Cr$_2$Cu$_2$SbS$_6$ (C2/m), spin spiral, turn angle 120°
functional: PBEsol
density of states within about 0.4 eV of the Fermi energy: 0.215 states/eV per atom
largest local magnetic moment (spin contribution): 2.361 μB
total energy with respect to the solution started from parallel spins: 142.7 meV per Cr atom